Simulation summary

In2Al2BAs5 in Cm, (010) surface, 6.0 Å film by HSE06@PBE -> calculated band gap 0.82 eV
Zr4Co4Bi3Sb in #215 by PBE -> calculated band gap 0.98 eV